Simulation summary

Formula & Space group & Case & Theory & Result \\
\hline
orthorhombic PbAlF₇ (lead aluminum fluoride) & Imma & - & r2SCAN & volumetric mass density 4.48 g cm⁻³; formation energy ΔE_cp relative to the most competing phases 42 meV per atom; cohesive energy of the solid 4.22 eV atom⁻¹ \\
tetragonal MnAl₃N₄ (manganese aluminum nitride) & P-4m2 & - & r2SCAN & volumetric mass density 3.72 g cm⁻³; formation energy ΔE_cp relative to the most competing phases 108 meV per atom; cohesive energy of the solid 5.41 eV atom⁻¹; density of states at the Fermi level 0.06 per eV per atom \\
hexagonal Y₂AgCuO₄ (yttrium silver copper oxide) & P-6m2 & - & r2SCAN & volumetric mass density 5.39 g cm⁻³; formation energy ΔE_cp relative to the most competing phases 76 meV per atom; cohesive energy of the solid 5.83 eV atom⁻¹ \\
triclinic Na₂SnOsO₆ (sodium tin osmium oxide) & P-1 & - & r2SCAN & volumetric mass density 5.89 g cm⁻³; formation energy ΔE_cp relative to the most competing phases 72 meV per atom; cohesive energy of the solid 4.62 eV atom⁻¹ \\
hexagonal intermetallic HfV₂Zn₄ & P-6m2 & - & r2SCAN & volumetric mass density 8.34 g cm⁻³; cohesive energy of the solid 3.18 eV atom⁻¹; density of states at the Fermi level 0.278 per eV per atom \\
triclinic Ag₅NOPSb & P1 & - & r²SCAN+rVV10 & volumetric mass density 7.62 g cm⁻³; formation energy ΔE_cp relative to the most competing phases 77 meV per atom; cohesive energy of the solid 3.68 eV atom⁻¹; density of states at the Fermi level 0.19 per eV per atom \\
triclinic SrMo₂O₄ (strontium molybdenum oxide) & P1 & - & r2SCAN & volumetric mass density 6.28 g cm⁻³; formation energy ΔE_cp relative to the most competing phases 72 meV per atom; cohesive energy of the solid 5.79 eV atom⁻¹ \\
tetragonal Fe₂Al₂Si₃ (iron aluminum silicide) & P4₂ & - & r2SCAN & volumetric mass density 4.18 g cm⁻³; formation energy ΔE_cp relative to the most competing phases 84 meV per atom; cohesive energy of the solid 4.53 eV atom⁻¹; density of states at the Fermi level 0.11 per eV per atom \\
rhombohedral intermetallic Ti₂Mo₃Al₅ & R-3m & - & r2SCAN & volumetric mass density 5.56 g cm⁻³; formation energy ΔE_cp relative to the most competing phases 269 meV per atom; cohesive energy of the solid 4.54 eV atom⁻¹; density of states at the Fermi level 0.64 per eV per atom \\
orthorhombic Be₃P₄ (beryllium phosphide) & C222₁ & - & r²SCAN+rVV10 & volumetric mass density 2.31 g cm⁻³; cohesive energy of the solid 4.01 eV atom⁻¹ \\
orthorhombic Y₂Mn₃P₄ (yttrium manganese phosphide) & Cmc2₁ & - & r²SCAN+rVV10 & volumetric mass density 4.31 g cm⁻³; cohesive energy of the solid 4.79 eV atom⁻¹; density of states at the Fermi level 0.172 per eV per atom \\
rhombohedral MgSnN₂ (magnesium tin nitride) & R-3m & - & r²SCAN+rVV10 & volumetric mass density 6.38 g cm⁻³; cohesive energy of the solid 4.24 eV atom⁻¹ \\
tetragonal As₂BaGaLiO₅Sc₂Sr₂ & I-4m2 & - & r2SCAN & volumetric mass density 5.02 g cm⁻³; formation energy ΔE_cp relative to the most competing phases -13 meV per atom; cohesive energy of the solid 5.35 eV atom⁻¹ \\
ZrV2O5 & Cmcm & - & r²SCAN+U & volumetric mass density 4.58 g cm⁻³; formation energy ΔE_cp relative to the most competing phases 47 meV per atom \\
orthorhombic GeIn₂N₄Zn & Pna2₁ & - & r2SCAN & volumetric mass density 6.50 g cm⁻³; formation energy ΔE_cp relative to the most competing phases 40 meV per atom; cohesive energy of the solid 3.84 eV atom⁻¹ \\
triclinic Fe₂NiO₆Si & P-1 & - & r²SCAN+U & volumetric mass density 4.66 g cm⁻³; formation energy ΔE_cp relative to the most competing phases 39 meV per atom \\
monoclinic PdHfO₄ (palladium hafnium oxide) & P2₁ & - & r2SCAN & volumetric mass density 8.74 g cm⁻³; formation energy ΔE_cp relative to the most competing phases 41 meV per atom; cohesive energy of the solid 5.72 eV atom⁻¹ \\
InAlSe3 & P61 & - & r²SCAN+rVV10 & volumetric mass density 4.74 g cm⁻³; cohesive energy of the solid 3.75 eV atom⁻¹ \\
rhombohedral BiInO₃ (bismuth indate) & R3c & - & r2SCAN & volumetric mass density 8.52 g cm⁻³; formation energy ΔE_cp relative to the most competing phases 31 meV per atom; cohesive energy of the solid 4.18 eV atom⁻¹ \\
tetragonal intermetallic Ni₄Pd & I4/mmm & - & r²SCAN+rVV10 & volumetric mass density 9.97 g cm⁻³; formation energy ΔE_cp relative to the most competing phases 50 meV per atom; cohesive energy of the solid 4.77 eV atom⁻¹; density of states at the Fermi level 1.28 per eV per atom \\
monoclinic Cu₃Ge₁₀Ni₉Si₂ & Pm & - & r²SCAN+rVV10 & volumetric mass density 7.77 g cm⁻³; formation energy ΔE_cp relative to the most competing phases 68 meV per atom; cohesive energy of the solid 4.64 eV atom⁻¹; density of states at the Fermi level 0.34 per eV per atom \\
B2 PtSc & - & - & r2SCAN & volumetric mass density 11.25 g cm⁻³; formation energy ΔE_cp relative to the most competing phases 15 meV per atom; cohesive energy of the solid 6.15 eV atom⁻¹; density of states at the Fermi level 0.54 per eV per atom \\
ZnMn2SiS5 & Pmn21 & - & r²SCAN+rVV10 & volumetric mass density 3.37 g cm⁻³; formation energy ΔE_cp relative to the most competing phases 54 meV per atom; cohesive energy of the solid 4.12 eV atom⁻¹ \\
V5W2B4C5 & P-6m2 & no spin & r2SCAN & volumetric mass density 8.52 g cm⁻³; cohesive energy of the solid 6.89 eV atom⁻¹; density of states at the Fermi level 0.426 per eV per atom \\